zinc-blende GeSi, gold incorporated on the silicon sublattice
functional: DD-RSH-CAM
remark: spin-orbit coupling matters here, and is left out; less sure for a partly filled d or f shell
donor level (1+/0) above E_v: 0.28 eV
donor level (1+/0) below E_c: 0.73 eV
acceptor level (0/1−) above E_v: 0.61 eV
acceptor level (0/1−) below E_c: 0.39 eV

isolated system of one neutral iridium atom and one neutral mercury atom, lowest electronic state found
functional: scalar-relativistic r2SCAN
excitation energy from the lowest to the next electron configuration found at 0.45 Å: 0.78 eV
excitation energy from the lowest to the next electron configuration found at 0.9 Å: 0.42 eV
excitation energy from the lowest to the next electron configuration found at 1 Å: 0.29 eV
excitation energy from the lowest to the next electron configuration found at 1.1 Å: 0.94 eV
excitation energy from the lowest to the next electron configuration found at 1.2 Å: 0.44 eV
excitation energy from the lowest to the next electron configuration found at 1.3 Å: 0.68 eV

gas-phase ion-pair formation e⁻ + SiH2(NsBu2) → SiH2⁻ + NsBu2⁺ (rearranged) + e⁻
functional: PBE0-D3(BJ)//ωB97X-D3(BJ)
remark: not checked against measurements
thermochemical threshold E_th(0 K): 6.27 eV

NbSi2 [P6222], free-standing 0.65 nm diameter [0001] nanowire, 15 atoms per repeat, as Nb5Si10
functional: PBEsol + non-self-consistent spin-orbit coupling on rescaled r2SCAN geometries
remark: partly reconstructed from the ideal cut
density of states at the Fermi level: 0.370 states/(eV atom)

transition state of the gas-phase protolysis RuCp2 + HCOOH → Ru(HCOO)Cp + CpH, singlet path
functional: ωB97X-D3(BJ)
length of the developing hydrogen–carbon bond: 1.14 Å
Mayer bond index for the forming H-C bond: 0.80

surface reaction SiCl3_ads → SiCl2_ads + Cl_ads on single-crystal Mo(111)
functional: RPBE//rev-vdW-DF2
remark: further bonds break past the saddle
activation energy from the adsorbed reactant: 0.20 eV

clean Cu(111), reaction Hf(NEtMe)4 → C12H31HfN4* + H* (by C-H scission; Hf(NEtMe)4 = tetrakis(ethylmethylamido)hafnium) at a full inhibitor layer of ethanol (bound by EtOH → C2H5O* + ½ H2; 4.7 per nm²), 1.48 nm² cell, gas at 10 Pa
functional: transition-state theory on r2SCAN+rVV10
remark: not checked against measurements; an unconfirmed saddle; the inhibitors move aside, over an unknown barrier; with estimated vibrations
log10 of the pre-exponential factor for the reaction from the adsorbed state in s⁻¹ at 250 °C: 12.4
common logarithm of the forward reaction rate coefficient (per second, from the adsorbed state) at 250 °C: -1.8

fluorinated anatase TiO2(101), with 10.3 F per nm², reaction Ti(acac)* + 3 F* → Ti vacancy + TiF3(acac)(g) at a top Ti atom (originally bonded to 4 O and 2 F), 1.16 nm² cell
functional: ωB97M-V//r2SCAN+rVV10
remark: not checked against measurements
energy required for desorption of the etch product: 3.74 eV

clean Ir(111), F atom (bonded to S; F-S 1.57 Å; one of 2 alike) of intact adsorbed SF4, coverage 0.98 per nm²
functional: r2SCAN ΔSCF on r2SCAN+rVV10 geometries
remark: not checked against measurements; at best metastable, as a reacted form is lower
F 1s binding energy shift relative to F bonded to S in gas-phase SF4 (1.56 Å from its heavy neighbor), with the adsorbate-free surface's work function added: -3.10 eV
initial-state part of the F 1s shift (relative to F bonded to S in gaseous SF4, 1.56 Å from its heavy neighbour, after adding the adsorbate-free surface's work function): 0.04 eV
final-state (screening) part of the F 1s shift (relative to F bonded to S in gaseous SF4, 1.56 Å from its heavy neighbour, after adding the adsorbate-free surface's work function): -3.14 eV

amorphous InGaZnO4, In atom (with a share of the trapped electrons; neighbours O at 2.08, 2.11, 2.12 and 2.63 Å; nearest metal In at 2.68 Å; 3.21 Å from the defect) at interstitial H (charge -1; as a hydroxyl; nearest metals Ga at 2.5 Å, Zn at 2.7 Å, In at 3.0 Å, In at 3.2 Å and Zn at 3.6 Å)
functional: r²SCAN
remark: such values missed their lab check, which had only other elements; a learned potential made the glass; metals trap two of the electrons, and in HSE06 such forms are almost never as stable as charge +1; includes a lasting rearrangement of the glass; the sign means little, as η is near 1
quadrupole coupling constant C_Q of ¹¹⁵In: 213 MHz
η_Q: 0.90

gaseous RhH(PF3)⁻, doublet, anion of: hydrido(trifluorophosphine)rhodium
functional: ωB97X-D3(BJ)
vibrational zero-point energy: 0.407 eV
lowest harmonic vibrational wavenumber: 137 cm⁻¹
maximum harmonic vibrational wavenumber: 1527 cm⁻¹

CH3NCH2 adsorbed on the Rh (111) facet
functional: r2SCAN+rVV10//rev-vdW-DF2
remark: the same calculation in rev-vdW-DF2 missed its lab check; the slab's lower magnetic state isn't used
binding energy to the surface (negative if bound): -2.03 eV
formation energy E_f with respect to gaseous CH4, NH3 and H2: 1.46 eV

clean W(100), one impact of a neutral 25 eV He atom, incident along the normal, on a line that passes 1.36 Å from W at the top and 1.23 Å from W 1.5 Å below the top, slab at 0 K
functional: r2SCAN molecular dynamics
remark: one trajectory, not a mean
smallest projectile–W internuclear distance during the collision: 1.12 Å
maximum W recoil energy in the slab: 0.85 eV

Ni2Si [Pnma], free-standing 0.48 nm diameter [001] nanowire, 12 atoms per repeat, as Ni8Si4
functional: r²SCAN
remark: this method missed its lab check on elements' work functions; magnetic here, unlike the bulk, perhaps spuriously
WF: 4.68 eV

a-In–Ga–Zn–O with cation ratio In:Ga:Zn = 4:2:3, O atom (neighbours Ga at 1.90 Å (which has 3 O), In at 2.07 Å (5 O), In at 2.33 Å (6 O), In at 2.40 Å (5 O); 2.42 Å from the defect) at an O vacancy (charge 0; the missing O was bonded to 2 In and 1 Ga; nearest metals Ga at 1.6 Å, In at 1.8 Å, In at 1.9 Å, In at 3.1 Å and Ga at 3.3 Å), 1 eV broadening, energy scale calibrated to ZnO's measured peak
functional: r2SCAN with a full core hole
remark: not checked against measurements; a learned potential made the glass
cross section at the 1st of 3 maxima in the O K-edge NEXAFS spectrum: 1.05 Mb
peak absorption cross section at the oxygen K edge (2nd peak out of 3): 0.98 Mb
absolute height of the 3rd of 3 oxygen K-edge absorption peaks: 0.35 Mb

a-MgSiO3, reaction Si-O + NH3 → Si-NH2 + H-O of one molecule with one Si-O bond, at one 1.62 Å bond picked as typical, with the attacked Si bonded to 4 O, and the leaving O to 1 Si and 3 Mg at angles of 80°, 128° and 139° to the bond
functional: r2SCAN+rVV10
remark: a learned potential made the glass; other bonds change too; includes a settling of the glass itself; counted from a lower form of the glass
zero-point vibrational energy correction to the reaction energy (isolated molecule and bare glass as reactants): 0.15 eV

reaction Mo((CH3)3CN)2(N(CH3)2)N* → Mo((CH3)3CN)2(N(CH3)2)* + N* on Mo/N-terminated β-Mo2N(001)
functional: harmonic transition-state theory on r2SCAN+rVV10//rev-vdW-DF2
remark: the same calculation in rev-vdW-DF2 missed its lab check on barriers; the program warned about an electronic state
log10(k_f/s⁻¹) at 200 °C: 2.0
log10(k_f/s⁻¹) at 300 °C: 3.9
log10(k_f/s⁻¹) at 400 °C: 5.3
log10 of the reverse rate constant in s⁻¹ at 300 °C, per site at unit coverages: 3.7

H⁺ + Si + 2e⁻ channel in the electron ionization of gas-phase SiH
functional: CCSD(T)//ωB97X-D3(BJ)
remark: not checked against measurements
thermochemical threshold E_th(0 K): 16.65 eV

the gas-phase dissociation SiH(OH) → SiH + OH
functional: PBE0-D3(BJ)//ωB97X-D3(BJ)
remark: not checked against measurements
BDE(0 K): 4.95 eV

Cl-terminated Si(110), reaction AsH3(g) + Cl* → AsH2* + HCl(g) (exchange with a surface group; the two bonds swap partners) at a surface Si atom, 1.25 nm² cell
functional: HSE06-D3(BJ)//r2SCAN+rVV10 with a ωB97M-V cluster correction
remark: not checked against measurements; includes the strain of a crowded layer
pre-reaction adsorption energy (negative = energetically favorable): -0.18 eV
reaction energy from separated reactants to separated products: 0.40 eV

NiAl(110)-supported Ru_6 cluster (bare support), lowest form found, unreacted with the surface
functional: r2SCAN+rVV10
remark: this method missed its lab check; a larger cell may hold a lower, longer shape
E_b/n relative to isolated adatoms (positive = attractive): 0.66 eV
energy cost of splitting off one atom as an isolated adatom: 0.92 eV
per-atom energy with the bulk metal as zero: 1.46 eV
E_b = (E_slab + n E_atom − E_cluster/slab)/n: 5.21 eV
fragmentation energy, N → 4 + 2 atoms, both fragments adsorbed: 1.26 eV
fragmentation energy, N → 3 + 3 atoms, both fragments adsorbed: 2.27 eV

atomic O adsorbed on Si-terminated CoSi2(111) precovered with 16.1 Si per nm², 1.12 nm² cell
functional: rev-vdW-DF2
remark: this method missed its lab check on clean surfaces
reaction energy of formation from gaseous H2O and gaseous H2: -0.29 eV
change in adsorption energy relative to the clean surface (positive = weaker binding): -0.16 eV

amorphous SiO2 with 4.1 OH/nm², reaction O-H* + HfCp(NMe2)3 → O-Hf(C5H5)(NMe2)2* + HNMe2 (HfCp(NMe2)3 = (cyclopentadienyl)tris(dimethylamido)hafnium) at a full inhibitor layer of butyltrihydroxysilane (bound by Si(nBu)(OH)3 + H* → SiC4H11O2* + H2O; 2.8 per nm²), 1.45 nm² cell
functional: optB88-vdW//r2SCAN+rVV10
remark: not checked against measurements; one patch of a glass that a learned potential made; the separated products may be too high; the slab has a lower form
reaction energy from the separated reactants to the separated products: -0.43 eV

amorphous Si3N4 with 4.3 NH2 and 4.3 NH per nm², reaction NH2* + iPrOH → OiPr* + NH3 (iPrOH = isopropanol), 1.16 nm² cell, gas at 10 Pa
functional: transition-state theory on r2SCAN+rVV10
remark: this method missed its lab check on sticking probabilities; its edge-sharing tetrahedra may be unusually reactive; one patch of a glass that a learned potential made; the slab has a lower form; with estimated vibrations
log10 of net reaction events per site per second at 150 °C, disregarding competing reactions: -9.3
log10 of net reaction events per site per second at 250 °C, disregarding competing reactions: -7.7
log10 of net reaction events per site per second at 350 °C, disregarding competing reactions: -6.6
log10 of net reaction events per site per second at 450 °C, disregarding competing reactions: -5.8